Crystal	Space group	Method	Lowest principal resistivity ρ_min at 300 K (phonon scattering only) [micro-ohm cm]	Average transport spin polarization P (phonon scattering only) [%]	Magnitude of the mean spin polarization P of the phonon-limited conductivity [%]	Largest phonon-limited transport spin polarisation along any direction [%]
Co2VSi	Fm-3m	PBEsol	64.56	69	69	69